Simulation summary

ωB97M-V/C-PCM//B3LYP-D4 predicts that the aqueous cleavage of the Si-O bond of Si(CH3)(OH)2-OSi(OH)3 (a cluster model of a low-k organosilicate) by water (helped by H3PO4) (3 further explicit waters, etchant at 1 mol/L, direct path with no adduct) (remark: this method missed its lab check) has a Gibbs energy of the reactant complex relative to the separated reactants (25 °C) of 19.8 kJ/mol, a Gibbs energy of the transition state relative to the separated reactants (Si-O forms, Si-O breaks and 2 H transfers, 25 °C) of 89.5 kJ/mol and a Gibbs energy of the product complex relative to the separated reactants (25 °C) of 15.5 kJ/mol.

PBEsol ΔSCF on r2SCAN+rVV10 geometries gives an Al atom (in C2H7AlN; bonded to N and C, and to 3 N of the surface) of the adsorbed product of the step N-AlEt2* + NH3 → N-AlEt(NH2)* + C2H6 (earlier: AlEt3 monomer binds at N-H and loses Et as C2H6) on β-Si3N4(0001) with 6.0 NH2 and 6.0 NH per nm² (coverage 0.67 per nm²) (remark: its lab check passed, but had no case like this; its calibration, in a metal, may not carry over; the product may have lower forms) a core-level Al 2p3/2 binding energy (from the vacuum level of the adsorbate-free surface, calibrated to one measured line) of 76.82 eV.

ωB97X-D3(BJ) gives gaseous Ge(vinyl)2 (name: divinylgermanium) a zero-point energy of 2.289 eV.

r2SCAN on HSE06 geometries gives Ge_Al-H_i in α-aluminum oxide (charge -1, spin 1/2, about C3 symmetry, nucleus: O with 4 Al at 1.84 to 1.99 Å, 5.09 Å from the atom with the most spin, mean of 3 alike) a quadrupole coupling eQVzz/h of ¹⁷O of 2.66 MHz and a net spin on the atom (in its Voronoi cell) of 0.004 electrons.

ωB97M-V//ωB97X-D3(BJ) predicts that the gas-phase dissociation GeH2(NHMe2)⁺ → GeH2 + HNMe2⁺ (remark: not checked against measurements) has a dissociation energy at 0 K of 2.26 eV.

ωB97X-D3(BJ) predicts that gaseous SnH2(AsH3)⁻ (doublet, anion of: (arsine)dihydridotin) has a Hirshfeld charge on the Sn atom of -0.43 e, a Hirshfeld charge on each lone H on the central Sn of -0.19 e, a Hirshfeld charge on the arsine ligand of -0.18 e, a Hirshfeld spin population on the Sn atom of 0.75, a Hirshfeld spin population on each lone H on the central Sn of 0.02 and a Hirshfeld spin population on the arsine ligand of 0.21.

r2SCAN+rVV10 predicts that a short-circuited Al(111)/wurtzite Al0.67Sc0.33N(0001)/Al(111) capacitor (8 cation planes thick, ordered alloy with zigzag chains of the rarer cation, fcc Al strained to fit the film, abrupt single-domain model, with 1/3 N removed for each outermost cation at its top interface, polarized away from the top interface, at the interface that the polarization points toward) (remark: not checked against measurements) has a distance from the film's outermost cations to the electrode's first plane of 2.69 Å, a buckling of the electrode's first plane of 0.07 Å, a Bader charge of the nearer half of the electrode of -2.88 e/nm², a mean Bader charge of the film's outermost N of -2.24 e and a greatest height of the film's N beyond its outermost cations of -0.52 Å.

PBEsol on rescaled RPBE geometries gives interstitial B diffusion in cobalt (Co) (space group P6_3/mmc) (FM) (remark: the same calculation in RPBE missed its lab check on diffusivities) a migration barrier for diffusion in three dimensions (without zero-point energy) of 1.32 eV and a migration barrier for diffusion in three dimensions (with zero-point energy from RPBE) of 1.28 eV.

scalar-relativistic CCSD(T) predicts that the As–As pair (neutral atoms, isolated) (lowest electronic state found, relative to the separated-atom limit) (remark: not checked against measurements) has an interaction energy (0.7 Å apart) of 555.9 eV, an interaction energy (0.8 Å apart) of 314.3 eV, an interaction energy (0.9 Å apart) of 186.7 eV, an interaction energy (1 Å apart) of 115.6 eV, an interaction energy (1.1 Å apart) of 73.16 eV and an interaction energy (1.2 Å apart) of 46.32 eV.

DFT (LDA) predicts that anatase TiO2 co-doped with 1 Y on Ti and 1 Cl on O sites per 8 formula units (energetically most favorable arrangement found, stress-free cell (P1), referred to ideal anatase axes with a ≤ b, mechanically clamped single-domain response at 0 K) (remark: the same calculation in r2SCAN+rVV10 missed its lab check; functionals disagree over twofold along one direction; functionals give different space groups; the cell is polar, so this may be a frozen ferroelectric's response) has a lowest principal static permittivity of 24.6, a middle principal static permittivity of 61.6 and a highest principal static permittivity of 81.2.

DFT-r2SCAN predicts that an In atom (neighbours O at 2.08, 2.10, 2.13, 2.23 and 2.25 Å; nearest metal Ga at 3.21 Å; 2.32 Å from the defect) at an O vacancy (charge +1; the missing O was bonded to 3 In; nearest metals In at 1.8 Å, In at 2.3 Å, In at 2.4 Å, Ga at 2.9 Å and Ga at 3.5 Å) in amorphous InGaZnO4 quenched at 3 K/ps (remark: a learned potential made the glass; it may ionize in a larger cell; this form is never the stable one in HSE06) has a net s spin on the atom (in its PAW sphere) of 0.010 electrons, a net p spin on the atom (in its PAW sphere) of 0.004 electrons and a net d spin on the atom (in its PAW sphere) of 0.004 electrons.

HSE06+D3(BJ)//r2SCAN+rVV10 gives a 2-atom In cluster on Si(111), with one H on each top Si atom (lowest form found, unreacted with the surface) (remark: the same calculation in r2SCAN+rVV10 missed its lab check; rests on an intact structure that is metastable against reacting with the surface; the program warned about an electronic state) a binding energy per atom against isolated adatoms (positive if bound) of 0.22 eV, an energy to detach one atom as an isolated adatom of 0.43 eV and a binding energy per atom against free atoms (positive if bound) of 1.18 eV.